First-principles data

## orthorhombic TiGeSi [Fdd2, No. 43], (010) face, 8.6 Å thin film
PBEsol results
work function: 4.0 eV

## Ge2SSe, neutral Ge vacancy (next to 1 S and 2 Se) in a sheet, 32-atom cell
PBE results
work function: 4.8 eV

## ZnIn2S4, sheet
rVV10 results
remark: doubtful
work function: 6.5 eV

## rhombohedral TaCrC2 [R-3m, No. 166], (10-10) face, 4.4 Å thin film
PW91 results
work function: 3.9 eV

## Th2S3-type Ti2O3, (100) face, 7.8 Å thin film
LDA+U results
work function: 4.6 eV
measured: Ti2O3 (R-3c): work function 3.9 eV (single crystal, (10-12) face, UHV cleaved)

## orthorhombic Al4WTi [Amm2, No. 38], (010) face, 5.8 Å thin film
PBE results
work function: 4.3 eV

## VMoN2 [P-6m2], (11-20) surface, 5.6 Å film
PBE results
work function: 4.3 eV

## rhombohedral InSbTe3 [R3m, No. 160], two-dimensional crystal, 2-layer slab
PBE+D3(BJ) results
remark: doubtful
work function: 4.5 eV

## rhombohedral Ti2ZrHfN4 [R-3m, No. 166], (11-20) face, 4.7 Å thin film
PBEsol results
work function: 3.3 eV

## Fe [Fm-3m], (001) surface, 3.4 Å film
PBE results
remark: doubtful
work function: 4.8 eV
measured: Fe (Im-3m): work function 4.4 eV ((001) face, approximate value)

## monoclinic CuAg2Co [C2/m, No. 12], (010) face, 5.4 Å thin film
PBEsol results
work function: 4.3 eV

## monoclinic NbAsP [C2/m, No. 12], (100) face, 8.0 Å thin film
LDA results
work function: 4.7 eV